DFT results

## Si-Si scission by OH⁻(aq) (Si model cluster: Si(OH)3-SiH3), 6 further explicit waters, etchant at 1 mol/L, associative path
ωB97M-V/C-PCM//B3LYP-D4 results
remark: this method missed its lab check
largest free energy barrier at 25 °C measured from the reactants or any preceding minimum: 52.8 kJ mol⁻¹
base-10 logarithm of the per-bond Eyring rate in s⁻¹ at 25 °C and an etchant concentration of 1 mol L⁻¹: 3.5

## clean Si(001)-2×1, strained by −1.5% in its plane, reaction AsH3(g) → AsH2* + H* (dissociative adsorption) at the two atoms of one dimer (bare Si and bare Si), 2.29 nm² cell
r2SCAN+rVV10 results
d(As–Si) at the TS (bond formed): 2.40 Å
d(H–Si) at the TS (bond formed): 2.12 Å
d(As–H) at the TS (bond cleaved): 1.64 Å
lower bound on the imaginary mode frequency at the first-order saddle point: 859 cm-1